SevenNet-0 (machine-learned potential) predicts that AgCuSn [P-6m2] has an arithmetic mean of the Voigt and Reuss shear moduli of 4.42 GPa, a Hill-averaged Young's modulus of 12.99 GPa, an elastic constant C11 of 105.7 GPa, an elastic constant C12 of 102.7 GPa, an elastic constant C13 of 49.89 GPa and an elastic constant C33 of 72.70 GPa.
PET-OMAD-S (machine-learned potential) predicts that Cu2ZnZrSe4 [I-4] has an arithmetic mean of the Voigt and Reuss shear moduli of 14.97 GPa, a Hill-averaged Young's modulus of 41.79 GPa, an elastic constant C11 of 79.42 GPa, an elastic constant C12 of 60.25 GPa, an elastic constant C13 of 60.05 GPa and an elastic constant C33 of 82.87 GPa.
PET-MAD-S 1.6 (machine-learned potential) predicts that HfNb2C2 [R-3m] has an arithmetic mean of the Voigt and Reuss shear moduli of 61.28 GPa, a Hill-averaged Young's modulus of 166.8 GPa, an elastic constant C11 of 379.0 GPa, an elastic constant C12 of 118.8 GPa, an elastic constant C13 of 116.1 GPa and an elastic constant C33 of 338.8 GPa.
PET-OMAD-S (machine-learned potential) predicts that Y2ZrN3 [P-3m1] has an arithmetic mean of the Voigt and Reuss shear moduli of 137.4 GPa, a Hill-averaged Young's modulus of 335.5 GPa, an elastic constant C11 of 374.8 GPa, an elastic constant C12 of 105.1 GPa, an elastic constant C13 of 119.5 GPa and an elastic constant C33 of 367.9 GPa.
BEEF-vdW gives ordered In0.25Ga0.75P0.75Sb0.25 [Pm] an arithmetic mean of the Voigt and Reuss shear moduli of 35.51 GPa, a Hill-averaged Young's modulus of 88.43 GPa, a Poisson's ratio from the Hill-averaged bulk and shear moduli of 0.245, an empirical Vickers hardness estimate of 5.362 GPa, a polycrystalline longitudinal sound velocity of 4.824 km s⁻¹ and a speed of sound (shear waves, polycrystal) of 2.803 km s⁻¹.
PET-OMat-S (machine-learned potential) gives HfTi2V6Mn3 [Immm] an arithmetic mean of the Voigt and Reuss shear moduli of 61.50 GPa, a Hill-averaged Young's modulus of 164.9 GPa, a highest Gamma-point phonon wavenumber of the calculated cell of 306.6 1/cm, an energy relative to the composition-weighted average of TiV2Mn and HfV2Mn in their Immm forms of 3.502 meV/atom, a Poisson's ratio from the Hill-averaged bulk and shear moduli of 0.340 and a polycrystalline longitudinal sound velocity of 5.840 km s⁻¹.
DFT (PBEsol) predicts that Gd3InO [P-4m2] has an arithmetic mean of the Voigt and Reuss shear moduli of 51.01 GPa, a Hill-averaged Young's modulus of 127.2 GPa, an elastic constant C11 of 157.8 GPa, an elastic constant C12 of 45.44 GPa, an elastic constant C13 of 47.76 GPa and an elastic constant C33 of 156.6 GPa.
SevenNet-0 (machine-learned potential) predicts that KGeO3 [P4mm] (remark: doubtful: the cell is unstable against strain in DFT) has an arithmetic mean of the Voigt and Reuss shear moduli of 20.40 GPa, a Hill-averaged Young's modulus of 55.84 GPa, an elastic constant C11 of 134.7 GPa, an elastic constant C12 of 79.08 GPa, an elastic constant C13 of 39.64 GPa and an elastic constant C33 of 85.16 GPa.
HISS predicts that VSbO5 [C2/c] (remark: doubtful: the cell is unstable against strain in DFT) has an arithmetic mean of the Voigt and Reuss shear moduli of 28.48 GPa, a Hill-averaged Young's modulus of 77.98 GPa, a Poisson's ratio from the Hill-averaged bulk and shear moduli of 0.369, a polycrystalline longitudinal sound velocity of 5.702 km s⁻¹, a speed of sound (shear waves, polycrystal) of 2.599 km s⁻¹ and a Debye temperature from elastic constants of 360.0 K.
EAM (force field) predicts that TiAg5 [P4/mmm] has an arithmetic mean of the Voigt and Reuss shear moduli of 29.98 GPa, a Hill-averaged Young's modulus of 82.05 GPa, an elastic constant C11 of 163.2 GPa, an elastic constant C12 of 61.75 GPa, an elastic constant C13 of 91.78 GPa and an elastic constant C33 of 120.2 GPa.
DFT (PBEsol) predicts that ordered CsSr0.5Ca0.5Br3 [Fm-3m] has an arithmetic mean of the Voigt and Reuss shear moduli of 9.26 GPa, a Hill-averaged Young's modulus of 24.16 GPa, an elastic constant C11 of 48.16 GPa, an elastic constant C12 of 6.72 GPa and an elastic constant C44 of 5.03 GPa.
MACE-MPA-0 (machine-learned potential) predicts that CsNa2Sb [R3m] has an arithmetic mean of the Voigt and Reuss shear moduli of 7.39 GPa, a Hill-averaged Young's modulus of 18.05 GPa, an elastic constant C11 of 33.46 GPa, an elastic constant C12 of 10.02 GPa, an elastic constant C13 of -0.46 GPa and an elastic constant C33 of 19.46 GPa.
MACE-MPA-0 (machine-learned potential) gives PdPt7Ge2 [Cm] an arithmetic mean of the Voigt and Reuss shear moduli of 54.86 GPa, a Hill-averaged Young's modulus of 151.1 GPa, a highest Gamma-point phonon wavenumber of the calculated cell of 246.5 1/cm, an energy relative to the composition-weighted average of Pd4Ge and Pt4Ge in their Cmmm forms of -6.593 meV/atom, a Poisson's ratio from the Hill-averaged bulk and shear moduli of 0.377 and a polycrystalline longitudinal sound velocity of 4.128 km s⁻¹.
PET-OMAD-S (machine-learned potential) predicts that RuCuTi2 [Fm-3m] has an arithmetic mean of the Voigt and Reuss shear moduli of 27.47 GPa, a Hill-averaged Young's modulus of 78.06 GPa, an elastic constant C11 of 176.1 GPa, an elastic constant C12 of 158.7 GPa, an elastic constant C44 of 56.33 GPa and a Poisson's ratio from the Hill-averaged bulk and shear moduli of 0.421.
DFT (PBEsol) predicts that Li2CuVS3Se [Cm] has an arithmetic mean of the Voigt and Reuss shear moduli of 8.34 GPa, a Hill-averaged Young's modulus of 21.63 GPa, a highest Gamma-point phonon wavenumber of the calculated cell of 493.7 1/cm, an energy relative to the composition-weighted average of Cu3VS3Se and Li3VS3Se in their R3m forms of -4.264 meV/atom, a Poisson's ratio from the Hill-averaged bulk and shear moduli of 0.297 and a polycrystalline longitudinal sound velocity of 3.287 km s⁻¹.
MACE-MPA-0 (machine-learned potential) predicts that MgSc2InN [P4/mmm] has an arithmetic mean of the Voigt and Reuss shear moduli of 61.69 GPa, a Hill-averaged Young's modulus of 150.4 GPa, an elastic constant C11 of 167.5 GPa, an elastic constant C12 of 69.04 GPa, an elastic constant C13 of 60.53 GPa and an elastic constant C33 of 109.5 GPa.
PET-MAD-S 1.6 (machine-learned potential) predicts that ScGa2Cu3O6 [C2/m] has an arithmetic mean of the Voigt and Reuss shear moduli of 59.17 GPa, a Hill-averaged Young's modulus of 157.9 GPa, a highest Gamma-point phonon wavenumber of the calculated cell of 702.6 1/cm, an energy relative to the composition-weighted average of ScCuO2 and GaCuO2 in their R-3m forms of 26.69 meV/atom, a Poisson's ratio from the Hill-averaged bulk and shear moduli of 0.334 and a polycrystalline longitudinal sound velocity of 6.476 km s⁻¹.
PET-OMAD-S (machine-learned potential) predicts that B2 RhIn has an arithmetic mean of the Voigt and Reuss shear moduli of 31.84 GPa, a Hill-averaged Young's modulus of 89.48 GPa, an elastic constant C11 of 165.1 GPa, an elastic constant C12 of 153.6 GPa, an elastic constant C44 of 80.61 GPa and a Poisson's ratio from the Hill-averaged bulk and shear moduli of 0.405.
PET-OMat-S+D3(BJ) (machine-learned potential) gives AgMnAlTe3 [Cm] (remark: not the ground state) an arithmetic mean of the Voigt and Reuss shear moduli of 12.37 GPa, a Hill-averaged Young's modulus of 34.12 GPa, a Poisson's ratio from the Hill-averaged bulk and shear moduli of 0.379, a polycrystalline longitudinal sound velocity of 3.468 km s⁻¹, a speed of sound (shear waves, polycrystal) of 1.532 km s⁻¹ and a Debye temperature from elastic constants of 165.6 K.
PET-MAD-S 1.6 (machine-learned potential) gives CsNa2BN2 [I4/mmm] an arithmetic mean of the Voigt and Reuss shear moduli of 24.58 GPa, a Hill-averaged Young's modulus of 61.96 GPa, an elastic constant C11 of 72.29 GPa, an elastic constant C12 of 29.21 GPa, an elastic constant C13 of 27.79 GPa and an elastic constant C33 of 73.36 GPa.
PET-OMat-S (machine-learned potential) gives RbKHgTe [F-43m] an arithmetic mean of the Voigt and Reuss shear moduli of 7.82 GPa, a Hill-averaged Young's modulus of 19.58 GPa, an elastic constant C11 of 22.01 GPa, an elastic constant C12 of 8.77 GPa, an elastic constant C44 of 8.74 GPa and a Poisson's ratio from the Hill-averaged bulk and shear moduli of 0.252.
DFT-LDA gives AuRhO2 [P6_3/mmc] an arithmetic mean of the Voigt and Reuss shear moduli of 47.10 GPa, a Hill-averaged Young's modulus of 131.6 GPa, an elastic constant C11 of 274.1 GPa, an elastic constant C12 of 145.6 GPa and an elastic constant C13 of 181.3 GPa.
PET-OMAD-S (machine-learned potential) predicts that ordered In0.6Ga0.2Al0.2P [R3m] has an arithmetic mean of the Voigt and Reuss shear moduli of 33.96 GPa, a Hill-averaged Young's modulus of 87.74 GPa, an elastic constant C11 of 120.3 GPa, an elastic constant C12 of 46.62 GPa, an elastic constant C13 of 40.55 GPa and an elastic constant C33 of 136.4 GPa.
DFT (PBEsol) gives Pt5Rh [P-62m] an arithmetic mean of the Voigt and Reuss shear moduli of 70.94 GPa, a Hill-averaged Young's modulus of 196.5 GPa, an elastic constant C11 of 458.4 GPa, an elastic constant C12 of 217.6 GPa, an elastic constant C13 of 202.1 GPa and an elastic constant C33 of 403.9 GPa.